Simulation summary

crystal; system; functional; remark; defect-induced band shift relative to the Fermi level in cation plane 7 [eV]; defect-induced band shift relative to the Fermi level in cation plane 8 [eV]
short-circuited IrAl(110)/ZrO₂(001)/IrAl(110) capacitor with a ferroelectric Pca2_1 film; 8 cation planes thick, CsCl-type IrAl strained to fit the film, abrupt single-domain model, polarization counted from cubic fluorite, polarized from bottom to top, with one O moved from the film's outermost layer into the electrode at the bottom interface, one per 80 Å², neutral cell, planes counted from the interface that the polarization points away from; r2SCAN+rVV10; "not checked against measurements; an electrode reconstructed"; -0.04; -0.01
MFM capacitor at V = 0 (film: Pca21 Hf₀.₅Zr₀.₅O₂ (001), both electrodes: Mo (110)); 8 cation planes thick, ordered alloy, bcc Mo strained to fit the film, abrupt single-domain model, polarization counted from cubic fluorite, polarized from bottom to top, with one added O atom in the bottom electrode, one per 79 Å², neutral cell, planes counted from the interface that the polarization points away from; r2SCAN+rVV10; not checked against measurements; -0.06; -0.03
MFM capacitor at V = 0 (film: Pca21 Hf₀.₅Zr₀.₅O₂ (001), both electrodes: V (110)); 8 cation planes thick, ordered alloy, bcc V strained to fit the film, abrupt single-domain model, polarization counted from cubic fluorite, polarized from bottom to top, with one O moved from the film's outermost layer into the electrode at the top interface, one per 79 Å², neutral cell, planes counted from the interface that the polarization points away from; r2SCAN+rVV10; not checked against measurements; 0.02; 0.07
a shorted capacitor of wurtzite Al0.67Sc0.33N (0001) between Ti-ended TiN(111) electrodes; 8 cation planes thick, ordered alloy with zigzag chains of the rarer cation, rock-salt TiN strained to fit the film, abrupt single-domain model, polarized from bottom to top, with one added H atom in the bottom electrode, one per 55 Å², neutral cell, planes counted from the interface that the polarization points away from; r2SCAN+rVV10; "not checked against measurements; the electrode is strained by up to 5.6%"; 0.01; 0.01
shorted HfO₂-based FeCAP (Pca21 phase, (001) orientation) with MoSi₂(001) electrodes terminated by silicon; 8 cation planes thick, tetragonal MoSi2 strained to fit the film, abrupt single-domain model, polarization counted from cubic fluorite, polarized from bottom to top, with one O moved from the film's outermost layer into the electrode at the bottom interface, one per 52 Å², neutral cell, planes counted from the interface that the polarization points away from; r2SCAN+rVV10; not checked against measurements; -0.03; -0.02
wurtzite Al₀.₆₇Sc₀.₃₃N(0001) thin-film capacitor with its top and bottom W(110) electrodes shorted together; 8 cation planes thick, ordered alloy with zigzag chains of the rarer cation, bcc W strained to fit the film, abrupt single-domain model, polarized from bottom to top, with one N moved from the film's outermost layer into the electrode at the top interface, one per 83 Å², neutral cell, planes counted from the interface that the polarization points away from; r2SCAN+rVV10; not checked against measurements; -0.29; -0.27